Computed values

Ti2TaNbRu4 (space group P4/mmm), +2% uniaxial strain along [110] / LDA (VWN) (remark: doubtful) / electronic density of states near the Fermi level (within about 0.2 eV) 0.874 states/eV per atom
Li2NiOF2 (space group P4/nmm) / r2SCAN meta-GGA / maximum spin magnetic moment on a single atom 1.610 μ_B
PtCuAl2 (space group P4mm) / DFT (PBEsol) / electronic density of states near the Fermi level (within about 0.2 eV) 0.334 states/eV per atom / ⟨vF⟩ 8.005 10⁵ m/s
SnMoSe2Te2 (space group P-6m2) / PBE+D3(BJ) / wavenumber of the lowest-lying optical phonon at the Brillouin zone centre (negative if imaginary) 15.63 cm-1
Co3Ge2 (space group P-6m2), +0.75% uniaxial strain along [0001] / CHGNet 0.3.0 (machine-learned potential) / V/N 13.0 Å³ per atom
half-Heusler ZrCoBi / PET-OMat-S (machine-learned potential) (remark: without LO-TO splitting) / highest optical phonon frequency at Γ 211 cm-1
LaYNb2O8 (space group C2), +1.5% biaxial strain in the (010) plane / DFT (PBEsol) / a 7.220 Å / unit-cell parameter b 11.03 Å / cell parameter along the c axis 5.184 Å / density 5.741 g/cc / average nearest-neighbor distance ⟨dNN⟩ 1.972 Å / minimum first-shell coordination distance d_min of O 1.851 Å
CuGaSiO4 (space group Cc), -1% biaxial strain in the (001) plane / SevenNet-l3i5 (machine-learned potential) (remark: doubtful: it relaxed to a cell whose proportions differ from the given one's by over 8%) / energy relative to the unstrained structure 0.991 meV/atom / average in-plane stress (tensile positive) -1.349 GPa